Computed values

With PBE, we obtain for Cd_Au (site 3 of 3) in Sn₄Au₃InCu₄ (space group P4mm) (sublattice concentration 1/6) an electronic density of states near the Fermi level (within about 0.4 eV) of 0.340 states/eV per atom.
With PBEsol, we obtain for a (101) film of NiFe (about 10 Å thick ({111} on the underlying cubic axes), with Ru for the outermost Fe) a total magnetic moment per atom of 1.15 μ_B/atom.
With SevenNet-l3i5 (machine-learned potential), we obtain for MoP₄ (space group C2/c) a formation energy of -0.37 eV/atom.
With LDA, we obtain for Zn₂Cd₂TeSe₃ (space group R3m) a cell volume per atom of 26.4 Å^3/atom.
Calculations on a thin film exposing the (0001) face of GaBa₃N₃ (thickness: approx. 8 Å, indexing: ordered cell, substitution: Al for outermost Ga) with r²SCAN yield an electron affinity (EA) of 2.02 eV.
With PBE, we obtain for TiHf₂CN₂ (space group Imm2) a cell volume per atom of 11.4 Å^3/atom.
With PBE, we obtain for Li₈S₃O (space group Pm-3m) a calculated Eg of 3.03 eV.
Calculations on Ba_Ag in 3C-Ag (x_Ba = 3.7%) with r²SCAN (remark: doubtful: the k-mesh, or the interpolation on it, may be too coarse) yield an electronic density of states near the Fermi level (within about 0.4 eV) of 0.290 states/eV per atom.
With HSE06@PBE, we obtain for Sn_Si⁰ (site 3 of 3) in SnSiC₂ (space group P3m1) (36-atom simulation cell) a calculated maximum bandgap in the neighbourhood of the Fermi energy of 1.616 eV and a calculated occupied-unoccupied gap of 1.616 eV.
With PBEsol+D3(BJ), we obtain for a neutral C vacancy (4-fold site) in Al6C3N2 (space group R-3m) (33-atom cell) a maximum atom-resolved spin moment of 0.000 μB.
With MACE-MPA-0 (machine-learned potential), we obtain for In₃AlSb₃N (space group R3m) a bulk modulus B0 of 51 GPa.
Calculations on Na₂TeO₃ (space group Pma2) with r²SCAN yield a calculated smallest direct gap of 3.703 eV.
Calculations on AlInCTe (space group R3m) with PET-MAD-S 1.6 (machine-learned potential) yield a cell volume per atom of 22.5 Å^3/atom.
Calculations on In2SeS (space group Pmn21) with PET-OMat-S (machine-learned potential) (remark: without LO-TO splitting) yield a highest optical phonon frequency at Γ of 294 cm-1.
With PET-MAD-S 1.6+D3(BJ) (machine-learned potential), we obtain for RbCsSb₄S₈ (space group P1) (remark: doubtful: it relaxed to a cell whose proportions differ from the given one's by over 8%) a G_VRH of 10.72 GPa, a Hill-averaged Young's modulus of 26.70 GPa, a highest phonon frequency at q = 0 for the cell used in the calculation of 452.6 cm-1, a ΔE_mix vs. P-1 CsSb₂S₄ and P-1 RbSb₂S₄ of 1.602 meV atom⁻¹, a VRH Poisson's ratio of 0.246 and a polycrystalline longitudinal sound velocity of 2.770 km/s.
With LDA, we obtain for PdSn (space group Pnma) an electronic density of states near the Fermi level (within about 0.2 eV) of 0.254 states/eV per atom.